Simulation summary

* VSSe in P3m1, no. 156: PBEsol density of states within about 0.4 eV of the Fermi energy 0.600 states/eV per atom, spin polarization P close to the Fermi level -10.88 %, largest local magnetic moment (spin contribution) 0.624 μB
* Heusler MnCo2Si, neutral vacancy on the manganese sublattice (V_Mn), 32-atom cell: LDA density of states within about 0.4 eV of the Fermi energy 0.543 states/eV per atom, spin polarization P close to the Fermi level 41.28 %, M_tot per cell 33 μB, largest local magnetic moment (spin contribution) 2.744 μB
* rhodium platinum oxide (RhPtO4) in Cmmm, no. 65: PBE density of states within about 0.4 eV of the Fermi energy 0.599 states/eV per atom
* Mn6FeCu intermetallic in Pm-3, no. 200: PBEsol (remark: doubtful) density of states within about 0.4 eV of the Fermi energy 1.385 states/eV per atom
* hexagonal VB2: WC density of states within about 0.4 eV of the Fermi energy 0.388 states/eV per atom
* Hf2S3Te in P3m1, neutral S vacancy (site 2 of 3), 24-atom cell: PBE density of states within about 0.4 eV of the Fermi energy 0.342 states/eV per atom
* ThZn4 intermetallic in I4/mmm, no. 139, neutral vacancy on the zinc sublattice (V_Zn) (5-fold site), under -1.5% of biaxial strain in the (001) plane, 25-atom cell: r2SCAN density of states within about 0.4 eV of the Fermi energy 0.589 states/eV per atom
* PdNi2 intermetallic in P-3m1, no. 164, neutral antisite palladium on the nickel sublattice (Pd_Ni), 27-atom cell: PBE density of states within about 0.4 eV of the Fermi energy 1.469 states/eV per atom, spin polarization P close to the Fermi level -65.27 %, M_tot per cell 15.21 μB, largest local magnetic moment (spin contribution) 0.784 μB
* ZrTi2N3 in P-3m1, Nb substituting for Zr, 11.1% Nb: r2SCAN density of states within about 0.4 eV of the Fermi energy 0.388 states/eV per atom
* zirconium niobium nitride (Zr3NbN4) in Cmmm, no. 65, neutral vacancy on the zirconium sublattice (V_Zr) (site 1 of 2), 32-atom cell: r2SCAN+rVV10 density of states within about 0.4 eV of the Fermi energy 0.270 states/eV per atom
* Pt3Bi2S2 in I213, B substituting for S, 1 in 8: PBE density of states within about 0.4 eV of the Fermi energy 0.284 states/eV per atom
* Ru2Ni intermetallic in P-3m1, no. 164, silver substituting for nickel (Ag_Ni), 11.1% Ag: PBE density of states within about 0.4 eV of the Fermi energy 1.280 states/eV per atom
* SnSi4C2Ge3 in Cm, no. 8: r2SCAN+SOC density of states within about 0.4 eV of the Fermi energy 0.046 states/eV per atom
* titanium molybdenum nitride (TiMo7N8) in P3m1, no. 156: PBE density of states within about 0.4 eV of the Fermi energy 0.451 states/eV per atom
* ZnCdSi2Bi4 in I-4, no. 82: r2SCAN density of states within about 0.4 eV of the Fermi energy 0.072 states/eV per atom, mixing enthalpy with respect to I-42d CdSiBi2 and I-42d ZnSiBi2 6.656 meV/atom
* WMo2 intermetallic in P-3m1, no. 164, zirconium substituting for tungsten (Zr_W), 1 in 9: PBEsol density of states within about 0.4 eV of the Fermi energy 0.540 states/eV per atom
* Co2Cu intermetallic in P-3m1, no. 164, zinc substituting for cobalt (Zn_Co), 1 in 18: LDA density of states within about 0.4 eV of the Fermi energy 0.971 states/eV per atom, spin polarization P close to the Fermi level -47.91 %, M_tot per cell 24.75 μB, largest local magnetic moment (spin contribution) 1.472 μB
* silver antimonide (AgSb) in P4/mmm, no. 123: PBE density of states within about 0.4 eV of the Fermi energy 0.406 states/eV per atom
* hP12-WB2 in P63/mmc, no. 194, neutral vacancy on the boron sublattice (V_B) (site 2 of 3), 48-atom cell: r2SCAN density of states within about 0.4 eV of the Fermi energy 0.267 states/eV per atom
* Ga4N2PAs in P3m1, no. 156, cadmium substituting for gallium (Cd_Ga) (next to 4 N), 6.25% Cd: optB86b-vdW (remark: doubtful) density of states within about 0.4 eV of the Fermi energy 0.082 states/eV per atom
* WMoAl10 in P312, Ga substituting for Al (site 5 of 5), 1 in 30: PBEsol density of states within about 0.4 eV of the Fermi energy 0.189 states/eV per atom
* monoclinic WP2: rSCAN density of states within about 0.4 eV of the Fermi energy 0.293 states/eV per atom
* Nb2CP MAX phase, neutral vacancy on the niobium sublattice (V_Nb), 32-atom cell: optB88-vdW density of states within about 0.4 eV of the Fermi energy 0.282 states/eV per atom
* Zr2SiGe in P21/m, no. 11: PBEsol density of states within about 0.4 eV of the Fermi energy 0.329 states/eV per atom